{"formula": "single molybdenum adatom at an A-type step, with its square microfacet, on Ir(111)", "xc": "RPBE", "energy at the step's foot relative to the terrace [eV]": -1.310}
{"formula": "isolated Ag adatom at a close-packed step edge of W(110)", "xc": "r²SCAN+rVV10", "remark": "the slab's magnetism may be an artefact", "energy at the step's foot relative to the terrace [eV]": -0.381}